MoCl4 on Zn/Mo(110) at an Zn precoverage of 14.3 atoms/nm², simulation cell of 1.12 nm² in the surface plane by RPBE//rev-vdW-DF2 (remark: the same calculation in rev-vdW-DF2 missed its lab check on clean surfaces; an adsorbed state may be short-lived; it may split as it lands) → adsorption energy penalty vs. the clean surface (positive = weaker binding) 3.01 eV
a free-standing (100) film of 4 cation layers cut from polar orthorhombic (Pca21) HfO2, polar axis c, bare by HSE06 on r²SCAN+rVV10 geometries (remark: this method missed its lab check; the k-mesh can miss a band edge) → depth of the bulk valence band maximum below the average of the two surface vacuum levels 8.69 eV
a regular Zn-O bond near the interface of amorphous HfO2 on amorphous InGa3Zn2O8, 0.3 Å into the amorphous HfO2 from interface 1, total charge 0, reaction: Zn-O + H2 → Zn-H + H-O by RPBE (remark: one path at one site in one model; the bonds that change differ from those named; not checked against measurements) → ΔE‡ (forward) 0.05 eV
ordered Hf0.5Zr0.5O2 in P-1, no. 2, hafnium-site tantalum, ordered phase of the alloy by DD-RSH-CAM → dNN(Ta–O) at q = +1 1.93 Å, Δr(Ta) from the lattice site, q = +1 0.02 Å, dNN(Ta–O) at q = 0 2.01 Å, Δr(Ta) from the lattice site, q = 0 0.02 Å, dNN(Ta–O) at q = -1 2.10 Å, Δr(Ta) from the lattice site, q = -1 0.06 Å
amorphous multicomponent oxide with In, Ga and Zn cations in a mole ratio of 4:1:1, In atom (bonded to 6 O; 3.96 Å from the defect) at interstitial H (charge -1; as a hydroxyl; nearest metals In at 2.5 Å, Zn at 2.6 Å, In at 2.7 Å, In at 2.7 Å and In at 3.0 Å) by DFT-r2SCAN (remark: not checked against measurements; a learned potential made the glass; it may ionize in a larger cell; metals trap two of the electrons, and in HSE06 such forms are almost never as stable as charge +1; without the cell's charged background, about 0.2 eV higher per unit of positive charge; with the core hole its sign may differ) → initial-state In 1s core-level binding energy shift relative to the In average in the defect-free film -0.76 eV, initial-state indium 1s core-electron binding energy minus that of the same atom without the defect -0.10 eV
otherwise hydrogen-covered silicon (110) face, band of the antisymmetric Si-H stretch of SiH2 bonded to C and Si (one mode per cell) at the reacting site before the step SiH2CH3* → SiH* + CH4(g) (at two bonded surface atoms (Si-SiH2CH3 and Si-H)), lateral cell size 1.3 nm² by r²SCAN+rVV10 → avg. bond length (stretching bonds) 1.486 Å, k∥ (Cartesian, interatomic, along the bond) 16.4 eV/Å²
binding of F⁻ to [Co(H2O)6]²⁺ in aqueous solution to form [CoF(H2O)5]⁺ and H2O by r²SCAN-D4/SMD//B3LYP-D4 with no outer waters (remark: the same calculation in ωB97M-V/SMD missed its lab check; the method's mean absolute error on like measurements is 8.8 log units) → log stability constant (log₁₀ K) at 25 °C 14.8
amorphous InGaZnO4 quenched at 3 K/ps, O atom (bonded to 1 In and 2 Zn; 3.76 Å from the defect) at an O vacancy (charge +2; the missing O was bonded to 2 In, 1 Ga and 1 Zn; nearest metals Zn at 2.0 Å, In at 2.4 Å, Ga at 2.6 Å, In at 2.8 Å and Zn at 3.2 Å) by LAK on r²SCAN geometries (remark: such values missed their lab check; a learned potential made the glass) → ¹⁷O quadrupolar coupling constant C_Q 3.93 MHz
molybdenum phosphide in P-6m2, no. 187, suspended (10-10)-oriented film, 1.12 nm in thickness,, 8 atomic layers thick, different top and bottom surfaces, ordered adsorption of F (9.7 atoms/nm²) on the P-terminated top only, conduction along [0001] at 300 K by PBEsol + non-self-consistent spin-orbit coupling on rescaled r²SCAN geometries (remark: not checked against measurements) → conductance per unit width in the ballistic limit (Fermi energy shifted by -0.2 eV) 10.2 G₀/nm, conductance per unit width in the ballistic limit (Fermi energy shifted by -0.1 eV) 8.24 G₀/nm, conductance per unit width in the ballistic limit (Fermi energy shifted by +0.1 eV) 7.80 G₀/nm, conductance per unit width in the ballistic limit (Fermi energy shifted by +0.2 eV) 8.12 G₀/nm
a-MoO3 (4.1 OH/nm², model of Mo native oxide) vs. a-SiO2 (4.1 OH/nm²), initial uptake of HfCl4 after the inhibitor butylphosphonic acid (100 Pa; a full layer wherever it stays), p_precursor = 10 Pa by transition-state theory on optB88-vdW//r²SCAN+rVV10 (no better than guessing on published processes) (remark: r2SCAN+rVV10 missed its lab check on sticking probabilities; first steps on ideal surfaces, not a film's selectivity; one patch of a glass that a learned potential made; the slab has a lower form; this approach missed its lab check on selectivity; uptake on SiO2 may be too high; uptake on oxidised Mo is rough) → orders of magnitude in uptake-rate ratio, oxidized Mo over SiO2, at 150 °C 0.0, orders of magnitude in uptake-rate ratio, oxidized Mo over SiO2, at 250 °C 0.0, orders of magnitude in uptake-rate ratio, oxidized Mo over SiO2, at 350 °C 0.0
amorphous multicomponent oxide with In, Ga and Zn cations in a mole ratio of 1:2:1, O atom (of a hydroxyl; neighbours Ga at 1.85 Å (which has 4 O), In at 2.11 Å (6 O); H at 1.003 Å; 1.0 Å from the defect) at interstitial H (charge +1; as a hydroxyl; nearest metals Ga at 2.5 Å, Ga at 2.5 Å, In at 2.6 Å, Ga at 2.9 Å and Ga at 3.3 Å) by LAK with a full core hole on r²SCAN geometries (remark: such values missed their lab check; a learned potential made the glass) → O K-edge XAS onset shift vs. the same atom in the defect-free structure 2.54 eV, change in oxygen K-edge X-ray absorption centroid energy from that of the same atom without the defect 1.62 eV
zinc-blende indium(III) arsenide in F-43m, no. 216, arsenic-site antimony, 1 × 10²⁰ neutral defects per cubic centimeter by HSE06 (partly with r²SCAN force constants) + T-matrix and Boltzmann transport (remark: the same calculation in r2SCAN missed its lab check) → mean phonon-defect scattering rate at 0.5 THz (force-constant perturbation only) 0.0035 ns⁻¹, mean phonon-defect scattering rate at 1 THz (force-constant perturbation only) 0.14 ns⁻¹, mean phonon-defect scattering rate at 1.5 THz (force-constant perturbation only) 5.2 ns⁻¹, mean phonon-defect scattering rate at 2 THz (force-constant perturbation only) 6.2 ns⁻¹